First-principles data

compound & functional & remark & result \\
\hline
a-Sb$_{0.15}$Te$_{0.85}$ & r²SCAN+rVV10 & a learned potential made the glass & Young's modulus 19.8 GPa; formation energy 0.0806 eV/atom \\
a-Si–C–N (5 at.% Si, 90 at.% C and 5 at.% N, ρ = 3.523 g/cm³) & r²SCAN+rVV10 & a learned potential made the glass & Young's modulus 857 GPa; mean coordination 3.97; mean bond length 1.570 Å; formation energy 0.588 eV/atom; pressure 23 GPa \\
a-Si–C (15 at.% Si and 85 at.% C, ρ = 3.053 g/cm³) & r²SCAN+rVV10 & a learned potential made the glass & Young's modulus 463 GPa; mean coordination 3.76; mean bond length 1.658 Å; formation energy 0.594 eV/atom; pressure 4.4 GPa \\
amorphous C at 2.834 g/cm³ & r²SCAN+rVV10 & a learned potential made the glass & Young's modulus 575 GPa; mean coordination 3.57; mean bond length 1.531 Å; formation energy 0.636 eV/atom; pressure -5.8 GPa \\
amorphous B57Si35H8 at 2.278 g/cm³ & r²SCAN+rVV10 & a learned potential made the glass & Young's modulus 171 GPa; mean coordination 5.15; mean bond length 1.968 Å; formation energy 0.220 eV/atom; pressure -1.0 GPa \\
a-B-N-H (38 at.% N and 24 at.% H, balance B, ρ = 3.210 g/cm³) & r²SCAN+rVV10 & a learned potential made the glass & Young's modulus 616 GPa; mean coordination 3.91; mean bond length 1.518 Å; formation energy -0.520 eV/atom; pressure 48 GPa \\